First-principles data

crystal & symmetry & system & theory & remark & formation energy [eV] \\
\hline
Cr3HfTi2N6 & P3m1 & neutral Ti vacancy (site 2 of 2), 48-atom cell, from the pure elements & GGA-PBEsol & - & 3.76 \\
tetragonal CaCu2Zn2 & No. 139 & neutral interstitial copper (Cu_i), 25-atom cell, from the pure elements & BEEF-vdW & doubtful: it includes the strain energy of another functional's geometry & 1.41 \\
T2-Ta5B2Si & - & neutral interstitial boron (B_i), 32-atom cell, from the pure elements & r2SCAN+SOC & doubtful: it includes the strain energy of another functional's geometry & 2.08 \\
orthorhombic Zn6S3Se2Te & No. 21 & neutral missing selenium atom (V_Se), 24-atom cell, from the pure elements & GGA-PBEsol & - & 3.50 \\
tetragonal Hf2Pt9Bi & No. 123 & neutral antisite platinum on the hafnium sublattice (Pt_Hf), 24-atom cell, from the pure elements & optPBE-vdW & doubtful: it includes the strain energy of another functional's geometry & 4.17 \\
tetragonal MoFeNi14 & No. 123 & neutral missing nickel atom (V_Ni) (site 1 of 5), 32-atom cell, from the pure elements & MACE-MPA-0 (machine-learned potential) & - & 1.31 \\
Ca2ZrPt3Ge4 & P-4m2 & neutral Pt vacancy (8-fold site), 30-atom cell, from the pure elements & optB88-vdW & doubtful: it includes the strain energy of another functional's geometry & 2.48 \\
Hf3Au2Al & Fd-3m & neutral Al vacancy, 24-atom cell, from the pure elements & HSE & doubtful: it includes the strain energy of another functional's geometry & 2.43 \\
rhombohedral SnGe11 & No. 146 & neutral missing tin atom (V_Sn), 48-atom cell, Sn-rich & PET-MAD-S 1.6 (machine-learned potential) & - & 2.43 \\
double perovskite Ba$_{2}$LuSbO$_{6}$ & - & neutral antisite Sb on the Lu sublattice, 40-atom supercell, referenced to the pure elements & GGA-PBEsol & - & 6.73 \\
VNbO4 & P-6m2 & neutral O vacancy (4-fold site), 24-atom cell, from the pure elements & rVV10 & - & 2.18 \\
monoclinic Mg2Pb5S5Se2 & No. 8 & neutral antisite selenium on the sulfur sublattice (Se_S) (site 4 of 5), 42-atom cell, from the pure elements & HSE & - & 0.04 \\
Ga5AlAs3Sb3 & Cm & neutral F interstitial, 36-atom cell, from the pure elements & HSE & doubtful: it includes the strain energy of another functional's geometry & -2.27 \\
tetragonal LaHf2Pd9 & No. 123 & neutral antisite hafnium on the palladium sublattice (Hf_Pd) (site 3 of 4), 24-atom cell, from the pure elements & r2SCAN+SOC & doubtful: it includes the strain energy of another functional's geometry & 2.46 \\
CdHg2ZnTe4 & P1 & neutral Cd-on-Hg antisite (site 1 of 2), 32-atom cell, from the pure elements & GGA-PBEsol & - & -0.47 \\
ZrCoPt2 & I4/mmm & neutral Zr-on-Pt antisite, 36-atom cell, from the pure elements & SevenNet-l3i5 (machine-learned potential) & - & 1.23 \\
tetragonal IrPd3In4 & No. 123 & neutral missing indium atom (V_In) (next to 6 In and 8 Pd), 32-atom cell, from the pure elements & MS-PBEl & doubtful: it includes the strain energy of another functional's geometry & 1.54 \\
Ca4CuGa & I422 & neutral Ga vacancy, 24-atom cell, from the pure elements & GGA-PBEsol & - & 1.08 \\
tetragonal ordered BaIn2.5Ga1.5 & No. 115 & neutral interstitial gallium (Ga_i), 30-atom cell, from the pure elements & HSE & doubtful: it includes the strain energy of another functional's geometry & 1.77 \\
rhombohedral V2Co3NiSi6 & No. 160 & neutral missing cobalt atom (Va_Co) (site 3 of 3), 36-atom cell, from the pure elements & DFT-LDA & doubtful: it includes the strain energy of another functional's geometry & 2.82 \\
rhombohedral Cu3TaS3Te & No. 160 & neutral interstitial tantalum (Ta_i), 32-atom cell, from the pure elements & r²SCAN & - & 3.66 \\
tetragonal NbNi2Si2 & No. 139 & neutral antisite niobium on the silicon sublattice (Nb_Si), 25-atom cell, from the pure elements & GGA-PBEsol & - & 3.80 \\
hexagonal Hf6RhSn2 & No. 189 & neutral missing tin atom (V_Sn), 27-atom cell, from the pure elements & MS0 & doubtful: it includes the strain energy of another functional's geometry & 3.70 \\
cubic Sr2Ca6IrPd & No. 225 & neutral antisite iridium on the calcium sublattice (Ir_Ca), 40-atom cell, from the pure elements & GGA-PBEsol & - & 0.53 \\
SnGeIn4Se8 & R3m & neutral Se vacancy (next to 4 In), 28-atom cell, from the pure elements & HSE & doubtful: it includes the strain energy of another functional's geometry & 1.39 \\
orthorhombic RhSi2 & No. 64 & neutral missing silicon atom (V_Si) (4-fold site), 48-atom cell, Si-rich & SOGGA & doubtful: it includes the strain energy of another functional's geometry & 2.47 \\
orthorhombic Sr2Rh5Zn5 & No. 47 & neutral interstitial argon atom (Ar_i), 24-atom cell, from the pure elements & SOGGA & doubtful: it includes the strain energy of another functional's geometry & 3.92 \\
tetragonal Y5Pd4Ga & No. 123 & neutral missing gallium atom (V_Ga), 40-atom cell, from the pure elements & GGA-PBEsol & - & 1.64 \\
tetragonal MgPd2Cu & No. 123 & neutral interstitial boron atom (B_i), 32-atom cell, from the pure elements & PET-MAD-S 1.6 (machine-learned potential) & doubtful: it relaxed to a cell whose proportions differ from the given one's by over 8% & -0.21 \\
hexagonal Al3AsSb2 & No. 186 & neutral interstitial antimony (Sb_i), 48-atom cell, from the pure elements & rVV10 & doubtful: it includes the strain energy of another functional's geometry & 3.23 \\
tetragonal ordered Ag3Ga0.5Al0.5 & No. 123 & neutral antisite silver on the aluminum sublattice (Ag_Al), 32-atom cell, from the pure elements & r²SCAN & - & 0.00 \\
Ru3Ir2Cu2Al3 & P-1 & neutral Ru vacancy (14-fold site), 30-atom cell, from the pure elements & HSE & doubtful: it includes the strain energy of another functional's geometry & 1.04 \\